(111)-oriented tetragonal NiPdGe surface (P4/nmm) by PET-MAD -> adsorption energy of whole H2 by a learned potential, which relaxed the structures -0.50 eV